* tetragonal ordered Si$_{0.25}$Ge$_{0.75}$O$_{2}$ [P-4, no. 81], biaxially strained by +2.4% in the (001) plane: HSE06+BSE E$_{b}$ (lowest direct exciton) 1.415 eV, energy of the lowest optically active exciton 4.739 eV, refractive index at 589 nm including excitonic effects 1.655
* cubic ordered LiCl$_{0.75}$Br$_{0.25}$ [Pm-3m, no. 221], biaxially strained by +1.2% in the (001) plane: HSE06+BSE E$_{b}$ (lowest direct exciton) 0.680 eV, energy of the lowest optically active exciton 6.514 eV, refractive index at 589 nm including excitonic effects 1.891
* rhombohedral BiRb$_{3}$F$_{6}$ [R3, no. 146]: HSE06+BSE E$_{b}$ (lowest direct exciton) 2.081 eV, energy of the lowest optically active exciton 4.198 eV, refractive index at 589 nm including excitonic effects 1.620
* Nb2O5 [Pmmn]: HSE06+BSE E$_{b}$ (lowest direct exciton) 0.959 eV, refractive index at 589 nm including excitonic effects 2.255; vs experiment: Nb2O5 (B, C2/c): refractive index = 2.64 (at 632.8 nm)